DFT results

According to DFT (r2SCAN), Ca₂LaNi₄In₂ (No. 12) has a resistivity times mean free path along worst axis of 29.8 ×10⁻¹⁶ Ω m².

According to DFT (r2SCAN), NiIr₄ (No. 87) has a mean Bader basin volume (Ni) of 9.5 Å³ and a mean Bader basin volume (Ir) of 14.6 Å³.

At the r2SCAN+U level, Cu2InIrO6 (C2/c) shows an electrons per atom (filled shells, Cu 3d) of 9.4, a band centre from the valence band top (filled shells, Cu 3d) of -2.92 eV, an electrons per atom (filled shells, In 5s) of 0.6, a band centre from the valence band top (filled shells, In 5s) of -5.73 eV, an electrons per atom (filled shells, In 5p) of 0.7 and a band centre from the valence band top (filled shells, In 5p) of -4.60 eV.

At the r2SCAN+rVV10 level, AgBiSbS4 (Imma) shows a field gradient Vzz (Sb) of -4.90 ×10²¹ V/m², a field gradient's asymmetry (Sb) of 0.39, a quadrupole coupling size (Sb) of 64.3 MHz and a highest NQR line (Sb) of 18.8 MHz.

According to DFT (r2SCAN), KH₃As₄O₁₂ (No. 1) has an electrons per atom (filled shells, K 3p) of 6.0, a band centre from the valence band top (filled shells, K 3p) of -10.19 eV, an electrons per atom (filled shells, H 1s) of 0.3, a band centre from the valence band top (filled shells, H 1s) of -6.10 eV, an electrons per atom (filled shells, As 4s) of 0.6 and a band centre from the valence band top (filled shells, As 4s) of -9.38 eV.

According to DFT (r2SCAN), Pd2AlSn4 (R-3m) has a plasma frequency of 5.38 eV, a rms Fermi velocity of 8.15 ×10⁵ m/s, a resistivity times mean free path of 14.6 ×10⁻¹⁶ Ω m², a lowest plasma frequency of 5.04 eV, a highest plasma frequency of 5.54 eV and a resistivity times mean free path along best axis of 13.9 ×10⁻¹⁶ Ω m².

At the r2SCAN+rVV10 level, In3IBr2 (I4/mmm) shows an electrons per atom (filled shells, In 5s) of 1.9, a band centre from the valence band top (filled shells, In 5s) of -3.62 eV, an electrons per atom (filled shells, In 5p) of 0.9, an electrons per atom (filled shells, I 5p) of 5.1, a band centre from the valence band top (filled shells, I 5p) of -3.29 eV and an electrons per atom (filled shells, Br 4p) of 5.3.

According to r2SCAN+rVV10, YSbS₃ (No. 11) has an electrons per atom (filled shells, Y 4d) of 1.7, an electrons per atom (filled shells, Sb 5s) of 1.8, a band centre from the valence band top (filled shells, Sb 5s) of -8.44 eV, an electrons per atom (filled shells, Sb 5p) of 2.4, an electrons per atom (filled shells, S 3p) of 4.7 and a band centre from the valence band top (filled shells, S 3p) of -2.78 eV.

At the DFT (r2SCAN) level, Pd7ZnSb2As2 (I4/mmm) shows a unscreened plasma energy of free electrons of 4.36 eV, a least unscreened plasma energy over polarisations of 2.72 eV, a plasmonic quality −ε1/ε2 at 633 nm of 0.63, a sunlight absorbed by an opaque piece of 32 %, a daylight through a 10 nm film of 24 % and a width of hyperbolic range of 0.00 eV.

At the r2SCAN+rVV10 level, Cs₂RbTlO₃ (No. 12) shows a nearest neighbours (Tl–O) of 2.12 Å, a nearest neighbours (Cs–O) of 2.76 Å and a nearest neighbours (Rb–O) of 2.89 Å.

According to DFT (r2SCAN), Sr₄Ru₃O₁₀ (No. 64) has a mean Bader charge (Sr) of 1.62 e, a mean Bader charge (Ru) of 1.83 e and a mean Bader charge (O) of -1.19 e.

At the DFT (r2SCAN) level, Yb₃Ag₂ (No. 127) shows a shear modulus of 17.8 GPa, a Young's modulus of 46.8 GPa, a Poisson ratio of 0.32, a density of 9.19 g/cm³, a hydrostatic bulk modulus of 42.9 GPa and a universal anisotropy index of 1.2. In the lab, it shows a density of 8.56 g/cm³ (U3Si2 type, X-ray density, X-ray diffraction).

According to DFT (r2SCAN), Mg2RuZn (Imm2) has a permittivity at 633 nm (ε1) of 2.6 and a permittivity at 633 nm (ε2) of 14.

At the r2SCAN+rVV10 level, Ce2SeS2 (Immm) shows a nearest neighbours (Ce–S) of 2.83 Å and a nearest neighbours (Ce–Se) of 3.01 Å.

At the hybrid DFT (HSE06) level, Na2NbPN4 (I-4) shows a calculated least direct gap of 4.00 eV and a calculated band gap with spin-orbit coupling of 3.57 eV.

At the DFT (r2SCAN) level, CsIrTaO₆ (No. 74) shows a formation energy of -1.9 eV per atom.

At the DFT (r2SCAN) level, Ca2AgAu3Ge4 (P-4m2) shows a states at Fermi level with spin-orbit coupling of 0.34 per eV per atom.

At the DFT (r2SCAN) level, LaCmS₃ (No. 62) shows an energy above hull of 0.0 meV/atom, a cohesive energy of 5.72 eV/atom, a density of 6.64 g/cm³, a net moment of 0.00 μB per formula unit and a formation energy with spin-orbit coupling of -2.391 eV/atom.

According to r2SCAN+rVV10, MgGeBr₄ (No. 12) has a hole mass (at 13° from the normal to the ab plane) of 0.53 m_e, a hole mass (at 13° from a) of 1.6 m_e and a hole mass (along b) of 1.8 m_e.

According to r2SCAN+rVV10, Sr₄GaP₄ (No. 137) has a volume of 27 Å³ per atom.

At the r2SCAN+U level, Ag5V12O32 (Cm) shows a formation energy of -2.0 eV per atom.

At the DFT (r2SCAN) level, Ba₃CaPt₂O₉ (No. 15) shows a resistivity times mean free path along worst axis of 175 ×10⁻¹⁶ Ω m² and a spin polarisation of current of -100 %.

At the DFT (r2SCAN) level, Ba₂Au₄Ge₃Si (No. 115) shows a field gradient Vzz (Ba) of 1.55 ×10²¹ V/m², a field gradient's asymmetry (Ba) of 0.34, a quadrupole coupling size (Ba) of 8.83 MHz, a highest NQR line (Ba) of 4.50 MHz, a field gradient Vzz (Si) of -3.07 ×10²¹ V/m² and a field gradient's asymmetry (Si) of 0.00.

According to DFT (r2SCAN), NbAlB4 (P6/mmm) has a formation energy of -0.4 eV per atom.